BaTiO3 (barium metatitanate) (No. 15)
functional: r²SCAN
5p orbital population per Ba atom (occupied states): 5.9
centroid of the occupied Ba 5p PDOS (E_VBM = 0): -10.52 eV
3d orbital population per Ti atom (occupied states): 2.0
centroid of the occupied Ti 3d PDOS (E_VBM = 0): -2.59 eV
2p orbital population per O atom (occupied states): 5.1
centroid of the occupied O 2p PDOS (E_VBM = 0): -1.82 eV

C32H30Mn2N2O10 (No. 2)
functional: r2SCAN+rVV10
2p orbital population per C atom (occupied states): 2.6
centroid of the occupied C 2p PDOS (E_VBM = 0): -6.11 eV
2p orbital population per O atom (occupied states): 4.8
centroid of the occupied O 2p PDOS (E_VBM = 0): -5.01 eV

ZnAg3 (No. 59)
functional: r²SCAN
4d orbital population per Ag atom (occupied states): 9.9
occupied Ag 4d band center relative to the Fermi level: -5.03 eV
3d orbital population per Zn atom (occupied states): 10
occupied Zn 3d band center relative to the Fermi level: -7.69 eV

Pt2Ba3 (No. 164)
functional: r²SCAN
5p orbital population per Ba atom (occupied states): 6.0
occupied Ba 5p band center relative to the Fermi level: -14.05 eV
5d orbital population per Pt atom (occupied states): 9.5
occupied Pt 5d band center relative to the Fermi level: -2.69 eV